Computed values

With PET-MAD-S 1.6 (machine-learned potential), we obtain for Cu2ZnGeS4 (Ama2, No. 40) (-2% biaxial strain in the (001) plane) an energy difference ΔE with respect to the unstrained lattice of 4.160 meV/atom and a mean biaxial stress (tension positive) of -1.812 GPa. Calculations on Pb5STe4 (R-3m) (+2.25% biaxial strain in the (11-20) plane, other dimensions held) with GFN1-xTB (tight binding) yield an energy difference ΔE with respect to the unstrained lattice of 20.16 meV/atom and a mean biaxial stress (tension positive) of 4.764 GPa. With DFT-PBEsol, we obtain for hexagonal La2O2S (P-3m1, No. 164) (+4.5% biaxial strain in the (0001) plane, other dimensions held) an energy difference ΔE with respect to the unstrained lattice of 53.29 meV/atom and a mean biaxial stress (tension positive) of 8.746 GPa. With DFT-r2SCAN, we obtain for TiRh (P4/mmm, No. 123) (+1% biaxial strain in the (001) plane) (remark: doubtful) an energy difference ΔE with respect to the unstrained lattice of 1.834 meV/atom. With MACE-MPA-0 (machine-learned potential), we obtain for AlB4Sb3As2 (R3m, No. 160) (+2.25% uniaxial strain along [11-20], other dimensions held) an energy difference ΔE with respect to the unstrained lattice of 3.914 meV/atom and a σ (uniaxial, tension positive) of 3.017 GPa. With SevenNet-0+D3(BJ) (machine-learned potential), we obtain for ordered Cd0.375Zn0.625S0.75Te0.25 (P3m1, No. 156) (+1.6% biaxial strain in the (0001) plane, other dimensions held) an energy difference ΔE with respect to the unstrained lattice of 4.980 meV/atom and a mean biaxial stress (tension positive) of 2.015 GPa. With DFT-r2SCAN, we obtain for Mg5NiIn (P4/mmm, No. 123) (-1.5% biaxial strain in the (001) plane) (remark: doubtful) an energy difference ΔE with respect to the unstrained lattice of 1.713 meV/atom. Calculations on CaGa4O7 (C2/c, No. 15) (+1% uniaxial strain along [010]) with PET-OMAD-S+D3(BJ) (machine-learned potential) yield an energy difference ΔE with respect to the unstrained lattice of 0.454 meV/atom and a σ (uniaxial, tension positive) of 1.098 GPa. With DFT-r2SCAN, we obtain for Y4N2STe2 (C2/m, No. 12) (-0.8% uniaxial strain along [001]) an energy difference ΔE with respect to the unstrained lattice of 0.260 meV/atom and a σ (uniaxial, tension positive) of -0.371 GPa. Calculations on Sb4Te3 (R-3m, No. 166) (-3% uniaxial strain along [11-20]) with MACE-MPA-0 (machine-learned potential) yield an energy difference ΔE with respect to the unstrained lattice of 3.475 meV/atom and a σ (uniaxial, tension positive) of -1.117 GPa. Calculations on Rb2VBr5 (I4mm, No. 107) (-1.6% uniaxial strain along [001]) with SevenNet-l3i5 (machine-learned potential) yield an energy difference ΔE with respect to the unstrained lattice of 0.260 meV/atom and a σ (uniaxial, tension positive) of -0.138 GPa. With PET-OMAD-S (machine-learned potential), we obtain for an isolated sheet of ScSbSe3 (+1.6% biaxial strain in its plane) an energy difference ΔE with respect to the unstrained lattice of 3.582 meV/atom and a mean in-plane 2D stress (positive = tensile) of 1.307 N/m. Calculations on Ga6AlN2As5 (Cm, No. 8) (-3.6% uniaxial strain along [010]) with DFT-r2SCAN yield an energy difference ΔE with respect to the unstrained lattice of 11.43 meV/atom and a σ (uniaxial, tension positive) of -5.510 GPa. Calculations on Fe6Pt5Ni (Immm, No. 71) (+2% biaxial strain in the (100) plane, other dimensions held) with EAM (force field) yield an energy difference ΔE with respect to the unstrained lattice of 12.22 meV/atom and a mean biaxial stress (tension positive) of 7.571 GPa. With DFT-r2SCAN, we obtain for ZrSnS2Se2 (Cm, No. 8) (+3% biaxial strain in the (010) plane) an energy difference ΔE with respect to the unstrained lattice of 10.92 meV/atom and a mean biaxial stress (tension positive) of 2.171 GPa. Calculations on CeY3Rh4P4 (C2, No. 5) (-1% biaxial strain in the (001) plane) with DFT-PBEsol yield an energy difference ΔE with respect to the unstrained lattice of 2.643 meV/atom and a mean biaxial stress (tension positive) of -2.316 GPa.